Computed values

monoclinic SrFe4Cm3O12 (space group Pm); r2SCAN+U; heat of formation: -2.6 eV per atom
monoclinic calcium zirconium tungsten oxide Ca2ZrWO6 (space group P21/c); r2SCAN+U; heat of formation: -3.1 eV per atom